First-principles data

formula	case	method	remark	result
clean (0001)-oriented α-Al2O3 surface	surface Al atom (bonded to 3 O, and to O of the adsorbate; 0.3 Å above the adsorbate-free surface's top heavy atom) beside intact adsorbed HCOOH, θ = 0.73 nm⁻²	PBEsol ΔSCF on r²SCAN+rVV10 geometries	its calibration, in a metal, may not carry over; at best metastable, as a reacted form is lower	Al 2p3/2 XPS binding energy referred to the vacuum level of the surface before adsorption and calibrated to a single measured peak 78.55 eV
clean (110) surface of RuAl	surface Al atom (bonded to 6 Ru and 3 Al, and to O of the adsorbate; level with the adsorbate-free surface's top heavy atom; one of 2 alike) beside intact adsorbed acetone, θ = 1.00 nm⁻²	r²SCAN ΔSCF on r²SCAN+rVV10 geometries	its lab check passed, but had no case like this; its calibration, in a metal, may not carry over	Fermi-referenced Al 2p3/2 XPS binding energy calibrated to a single measured peak 72.26 eV
clean (10-10) surface of AlN	surface Al atom (bonded to 3 N, and to O of the adsorbate; level with the adsorbate-free surface's top heavy atom; Al-N 1.80 to 1.90 Å, Al-adsorbate O 1.86 Å) beside reacted acetic acid (split into C2H3O2 (on Al) and H (on N)), θ = 1.08 nm⁻²	PBEsol ΔSCF on r²SCAN+rVV10 geometries	its lab check passed, but had no case like this; its calibration, in a metal, may not carry over; other products may be lower	Al 2p3/2 XPS binding energy referred to the vacuum level of the surface before adsorption and calibrated to a single measured peak 77.89 eV
hydroxylated α-cristobalite SiO2(101) (single silanols, 4.9 OH/nm²)	Al atom (in CH4AlO; bonded to O and C, and to 2 O of the surface) of the adsorbed product of the step O-AlMe2* + H2O → O-AlMe(OH)* + CH4 (earlier: AlMe3 monomer binds at O-H and loses Me as CH4), θ = 0.61 nm⁻²	r²SCAN ΔSCF on r²SCAN+rVV10 geometries	its lab check passed, but had no case like this; its calibration, in a metal, may not carry over; the product may have lower forms	Al 2p3/2 XPS binding energy referred to the vacuum level of the surface before adsorption and calibrated to a single measured peak 79.66 eV
pristine ruthenium (0001) substrate	Al atom (in CH3Al; bonded to C, and to 3 Ru of the surface) of reacted AlMe3 (split into CH3Al (on Ru) and 2 × CH3 (on Ru)), θ = 0.99 nm⁻²	r²SCAN ΔSCF on r²SCAN+rVV10 geometries	its lab check passed, but had no case like this; its calibration, in a metal, may not carry over; other products may be lower	Fermi-referenced Al 2p3/2 XPS binding energy calibrated to a single measured peak 72.16 eV
clean (110) surface of NiAl	surface Al atom (bonded to 6 Ni and 2 Al, and to F and C of the adsorbate; 0.5 Å above the adsorbate-free surface's top heavy atom) beside reacted CF (split into C (on Al and Ni) and F (on Al)), θ = 1.08 nm⁻²	RPBE ΔSCF on r²SCAN+rVV10 geometries	its lab check passed, but had no case like this; its calibration, in a metal, may not carry over; other products may be lower	Fermi-referenced Al 2p3/2 XPS binding energy calibrated to a single measured peak 72.87 eV
pristine aluminum (111) substrate	surface Al atom (bonded to 9 Al, and to P of the adsorbate; 0.2 Å above the adsorbate-free surface's top heavy atom) beside intact adsorbed PH3, θ = 0.91 nm⁻²	RPBE ΔSCF on r²SCAN+rVV10 geometries	its lab check passed, but had no case like this	Fermi-referenced Al 2p3/2 XPS binding energy calibrated to a single measured peak 72.94 eV; Al 2p3/2 CLS relative to the substrate component 0.30 eV